Simulation summary

## In2CrTeO8 (Cmmm), (010) surface, 6.9 Å film
DFT-PBEsol results
work function: 6.24 eV

## orthorhombic Hf$_4$TiC$_2$N$_3$(010) surface (Immm, no. 71), 9.0 Å thin film
DFT (LDA) results
work function: 3.06 eV

## tetragonal HfPt$_2$Au(110) surface (P4/mmm, no. 123), 9.7 Å thin film
hybrid DFT (HSE06) results
work function: 4.79 eV

## VIr8, (110) film, about 11 Å thick ({100} on the underlying cubic axes), with Co for the outermost Ir
DFT-PBEsol results
work function: 4.46 eV

## tetragonal MoPt(101) surface (P4/mmm, no. 123), 9.0 Å thin film
DFT (LDA) results
work function: 5.35 eV

## tetragonal PtCu$_3$(100) surface (I4/mmm, no. 139), 5.6 Å thin film
MVS results
work function: 4.68 eV

## orthorhombic EuIrSn$_2$(010) surface (Cmcm, no. 63), 11.0 Å thin film
DFT (r2SCAN) results
work function: 2.89 eV

## CaFeC, (100) surface slab, ~12 Å thick, indexed on the ordered crystal's axes, outermost Ca replaced by Sr
v2-sregTM results
work function: 3.02 eV

## hexagonal Y$_3$RhGa$_3$Sn$_2$(10$\bar{1}$0) surface (P$\bar{6}$2m, no. 189), 18.6 Å thin film
DFT (LDA) results
work function: 3.35 eV

## tetragonal TiMo$_2$Ga$_2$(100) surface (P4/mbm, no. 127), 13.3 Å thin film
DFT (LDA) results
work function: 4.57 eV

## CrB-type LaGa (Cmcm), (100) surface, 8.9 Å film
DFT (r2SCAN) results
work function: 2.87 eV

## cubic Ti$_3$Ru(110) surface (Fm$\bar{3}$m, no. 225), 11.0 Å thin film
DFT-PBEsol results
work function: 4.26 eV

## (010) BiHfSr2O6 surface (P21/c, No. 14), 8.9 Å film
DFT-PBEsol results
remark: doubtful: a missing or small moment may come from starting with too little spin, or none
work function: 5.41 eV

## ZrCoGe (Pnma), (010) surface, 9.7 Å film
r2SCAN+rVV10 results
work function: 4.37 eV

## Zr$_2$ZnIn, (100) surface slab, approximately 11 Å in thickness, {110}-oriented in the parent tetragonal frame, cadmium in place of the outermost indium
vdW-DF-cx results
work function: 3.45 eV

## orthorhombic HfZrCuSi$_4$(001) surface (Cmcm, no. 63), 9.1 Å thin film
HISS results
work function: 4.47 eV